Task: estimate the PBEsol result for a monoclinic Ti₂Se₃(010) slab (P2₁/m) (8.8 Å thin film).
Answer: density of states within about 0.2 eV of the Fermi energy 0.546 states/eV per atom

Q: What does r²SCAN give for Mg replacing W in tetragonal tungsten trioxide (P4̄2₁m) (1/8 substitution)?
A: The M_tot per cell is 2 μB and the largest local spin magnetic moment μ_spin is 1.216 μB.

Task: estimate the r2SCAN+rVV10 result for Sn replacing As in triclinic H₂CuFe₂As₂O₁₀ (P1̄) (1/4 substitution) (remark: not the ground state).
Answer: M_tot per cell 21 μB and largest local spin magnetic moment μ_spin 4.023 μB

Q: What does r²SCAN give for a neutral Si vacancy (site 3 of 3) in tetragonal La₂Ni₃ZnSi₄ (P4̄m2) (30 atoms per supercell)?
A: The mean outward relaxation of the nearest neighbours around the defect is 0.179 angstrom and the largest atomic shift in the host crystal is 0.308 angstrom.

Q: What does PBEsol give for Mg substituting for Ti in TiNbGe (P4/nmm) (1 in 8)?
A: The substitution energy is 1.76 eV.

Task: estimate the MACE-MPA-0 (machine-learned potential) result for a neutral O vacancy (next to 3 Sc and 1 Zn) in cubic Sc₄CdZnO₈ (F4̄3m) (28 atoms per supercell, pure elements as reference).
Answer: formation energy 5.89 eV

Q: What does PBEsol give for rhombohedral K₄ZnAs₂ (R3̄m) (remark: doubtful)?
A: The ε_s is 8.8.

Q: What does r²SCAN give for monoclinic Co₃CuNi (Cm)?
A: The VRH Poisson's ratio is 0.315, the polycrystalline longitudinal elastic wave velocity v_l is 5.867 km s⁻¹, the transverse elastic wave velocity in the polycrystal is 3.048 km s⁻¹ and the elastic Debye temperature θ_D is 458.5 K.